K2MgZnSTe2 [Cm] was studied in PET-OMat-S (machine-learned potential), where its bulk modulus B_0 equals 21 GPa. Within DFT (PBEsol), tetragonal Ag2AlBSe4 [I-4, no. 82] is found to have a lowest optical phonon frequency at Γ (imaginary shown as negative) of 21.50 cm^-1, an isotropic average of the lattice thermal conductivity tensor at 300 K of 0.856 W/(m K), a c-axis phonon thermal conductivity κ_ph at T = 300 K of 0.725 W/(m K) and a κ_l,avg (300 K, no isotope scattering) of 0.867 W/(m K). Within rVV10, h-boron nitride (strained +2.4% in shear between [11-20] and [0001]) is found to have an elastic strain energy of 0.085 meV per atom and a shear component of the stress tensor of 0.115 GPa. orthorhombic ordered AlAs0.25Sb0.75 [Amm2, no. 38] (at 2 GPa) was studied in hybrid DFT (HSE06), where its theoretical minimum direct band gap equals 1.203 eV.